First-principles data

Formula & System & Theory & Remark & Result \\
\hline
MgF$_{2}$(110) surface & ligand transfer F* + SiCl3(CH3) → Cl* + SiFCl2(CH3), which hands Cl to a top Mg atom (originally bonded to 5 F), lateral cell area of 1.58 nm² & ωB97M-V//r2SCAN+rVV10 & not checked against measurements; the ligand ends on another atom & reaction energy from the separated reactants to the separated products -0.18 eV; reaction energy of the product desorption step 0.52 eV \\
the reaction Mo(PF3)2* → Mo(PF3)* + PF3* on Mo/Si-terminated tetragonal MoSi2(110) & - & RPBE//rev-vdW-DF2 & this method puts whole depositions too far uphill; a ligand is bound by another atom than usual & reaction energy for separately adsorbed reactants and products -0.21 eV \\
reaction HfH(cyclo[CCHCHCHCH])Cp(NH)Cl* → HfHCp(NH)Cl* + cyclo[CCHCHCHCH]* on Hf/N-terminated HfN(100) & - & rev-vdW-DF2 & this method puts whole depositions too far uphill & reaction energy for separately adsorbed reactants and products 0.59 eV \\
Ru(0001) with a 0.25 ML p(2×2) O overlayer in hcp hollow sites & reaction Si2Cl6 → SiCl3* + SiCl3* (dissociative adsorption; SiCl3 = trichlorosilyl), 1.01 nm² slab cell & rev-vdW-DF2//r2SCAN+rVV10 & not checked against measurements & reaction energy ΔE, separated reactants → product -2.82 eV \\
hydroxylated monoclinic HfO2(-111), with 2.3 terminal OH and 2.3 bridging OH per nm² & reaction O-H* + WCl5 → O-WCl4* + HCl (first ligand exchange), 1.31 nm² cell & HSE06-D3(BJ)//r2SCAN+rVV10 & not checked against measurements & reaction energy from separated reactants to separated products -2.62 eV; energy of the adsorbed products relative to the separated reactants, before desorption -3.31 eV; E$_{des}$ (product) 0.69 eV \\
the reaction CHCHCCHCHCHCO* → CHCHCCHCHCHC* + O* on Rh(100) & - & optB88-vdW//rev-vdW-DF2 & not checked against measurements & reaction energy for separately adsorbed reactants and products 0.37 eV \\
decomposition of adsorbed CH$_{2}$NC to adsorbed CH$_{2}$ and adsorbed CN on Ni/Si-terminated NiSi(111) & - & RPBE//rev-vdW-DF2 & not checked against measurements & reaction energy for separately adsorbed reactants and products -0.21 eV \\
the reaction Al(C2H5)(hfac)* → Al(C2H5)* + hfac* on Al/Cu-terminated η2-CuAl(001) (axes b < c < a) & hfac: hexafluoroacetylacetonate & rev-vdW-DF2 & this method puts whole depositions too far uphill & reaction energy for separately adsorbed reactants and products 1.18 eV \\
reaction Al(N(CH$_{3}$)$_{2}$)F* → AlF* + N(CH$_{3}$)$_{2}$* on Al-terminated D023-ZrAl$_{3}$(110) & - & RPBE//rev-vdW-DF2 & this method puts whole depositions too far uphill & reaction energy for separately adsorbed reactants and products 0.08 eV \\
reaction Ti(N(CH3)2)2Cl2* + Si* → Ti(N(CH3)2)2Cl* + SiCl* on Si/Ti-terminated Ti5Si3(0001) & - & rev-vdW-DF2 & this method puts whole depositions too far uphill; the program warned about an electronic state & reaction energy for separately adsorbed reactants and products 0.08 eV \\
the reaction SiH4* → SiH3* + H* on Si-terminated tetragonal WSi2(112) precovered with 7.2 Si per nm² & 1.24 nm² cell & rev-vdW-DF2 & not checked against measurements; the surface itself rearranges; an adsorbed state may be short-lived & reaction energy for separately adsorbed reactants and products -0.81 eV \\
the reaction Hf(N(CH3)2)4* → Hf(N(CH3)2)3* + N(CH3)2* on Si-terminated HfSi(210) (axes b < c < a) & - & optB88-vdW//rev-vdW-DF2 & this method puts whole depositions too far uphill & reaction energy for separately adsorbed reactants and products -0.47 eV \\
reaction Al(N(CH3)2)3I* → Al(N(CH3)2)3* + I* on Al/Cu-terminated θ-CuAl2(101) & - & optB88-vdW//rev-vdW-DF2 & this method puts whole depositions too far uphill & reaction energy for separately adsorbed reactants and products -0.36 eV \\
clean TiN(100) & reaction AlCl3 → AlCl2* + Cl* (dissociative adsorption), 1.16 nm² slab cell & rev-vdW-DF2//r2SCAN+rVV10 & not checked against measurements & reaction energy ΔE, separated reactants → product -1.85 eV \\
conversion of adsorbed MoCl$_{5}$ and adsorbed SiH$_{3}$ into adsorbed MoCl$_{4}$ and adsorbed SiH$_{3}$Cl on Si-terminated Mo$_{5}$Si$_{3}$(110) & - & optB88-vdW//rev-vdW-DF2 & this method puts whole depositions too far uphill; a bond is so stretched that an adsorbate may be little more than its pieces & reaction energy for separately adsorbed reactants and products -0.22 eV \\
the reaction CH3C(CH2)NCCH3* → CH3CNC(CH2)CH2* + H* on Co/Si-terminated CoSi2(110) & - & RPBE//rev-vdW-DF2 & not checked against measurements; the surface itself rearranges & reaction energy for separately adsorbed reactants and products 0.32 eV \\
Si(100)-(2×1):F with one F on each dimer atom & etch step (*Si)2(*SiF)SiF + Cl(g) → (*Si)2SiClF + *SiF• (Cl• breaking the Si-Si dimer bond), lateral cell area of 1.18 nm² & RPBE//r2SCAN+rVV10 & not checked against measurements; without the halogen atom's spin-orbit coupling & ΔE$_{rxn}$ (separated reactants → product) -1.69 eV \\
step N$_{2}$O* → N$_{2}$* + O* on hfac-precovered Ir(111) (1.9 hfac/nm²) & 1.61 nm² cell, hfac: hexafluoroacetylacetonate & optB88-vdW//rev-vdW-DF2 & not checked against measurements & reaction energy for separately adsorbed reactants and products -2.22 eV \\
glassy MgSiO$_{3}$ & reaction Si-O + H2 → Si-H + H-O of one molecule with one Si-O bond, for one 1.56 Å Si–O bond chosen for a low-energy transition state, attacked Si bonded to 4 O, leaving O bonded to 1 Si and 1 Mg with a bond angle of 144° & PBE0-D3(BJ) on r2SCAN+rVV10 geometries & the same calculation in r2SCAN+rVV10 missed its lab check on reaction energies; a learned potential made the glass; the search is unsure in glasses with a metal; the attacked bond doesn't fully break & ΔE$_{rxn}$ (vs. free molecule + empty glass, negative = favourable) 1.17 eV \\
the reaction AlH(CH3)2Cl* + NiCl* → AlH(CH3)Cl* + Ni(CH3)Cl* on Al-terminated Ni2Al3(10-11) & - & optB88-vdW//rev-vdW-DF2 & this method puts whole depositions too far uphill & reaction energy for separately adsorbed reactants and products -0.14 eV \\
glassy InGaZnO$_{4}$ & reaction In-O + NH3 → In-NH2 + H-O of one molecule with one In-O bond, one representative 2.13 Å In–O bond, attacked In bonded to 5 O, leaving O bonded to 1 Ga, 2 Zn and 1 In at 110°, 114° and 116° to the bond & PBE0-D3(BJ) on r2SCAN+rVV10 geometries & the same calculation in r2SCAN+rVV10 missed its lab check on reaction energies; a learned potential made the glass; other bonds change too; the search is unsure in glasses with a metal & ΔE$_{rxn}$ (vs. free molecule + empty glass, negative = favourable) 1.60 eV \\
dissociation of adsorbed SiBrCl to adsorbed SiCl and Br on Sc/Si-terminated ScSi(010) (unit cell with c < a < b) & - & r2SCAN+rVV10//rev-vdW-DF2 & not checked against measurements; a bond is so stretched that an adsorbate may be little more than its pieces & reaction energy for separately adsorbed reactants and products -1.35 eV \\
H-covered Si$_{0.5}$Ge$_{0.5}$(100) surface (2×1, 1 H on each dimer atom) & etch step (*Si)SiH3 → *SiH + SiH2(g) (SiH2 leaving; once the site has reacted with 2 H2), at the Si coordinated before reaction to three H (1.48, 1.48, 1.49 Å) and one Si (2.35 Å), the 1.48 Å and 2.35 Å bonds breaking, 1.22 nm² cell & rev-vdW-DF2//r2SCAN+rVV10 & r2SCAN+rVV10 missed its lab check on desorption; may include the relief of strain in an etched pit; one random arrangement of the alloy & ΔE$_{rxn}$ (to separated products) 2.56 eV \\
AlN(10-10) slab whose top Al atoms each carry one NH$_{2}$ and whose top N atoms each carry one H & reaction N-H* + Ti(NMe2)4 → N-Ti(NMe2)3* + HNMe2 (first ligand exchange), periodic cell with a 0.93 nm² cross section & HSE06-D3(BJ)//r2SCAN+rVV10 & not checked against measurements; other bonds change too & reaction energy from separated reactants to separated products 0.33 eV; reaction energy ΔE$_{r}$ before product desorption, referenced to the separated reactants -0.37 eV; energy cost of releasing the product molecule from the surface into the gas phase 0.70 eV \\